Task: estimate the r²SCAN+rVV10 result for Ba2SrCrN3 (space group P2_1/m, no. 11).
Answer: calculated band gap E_g 0.00 eV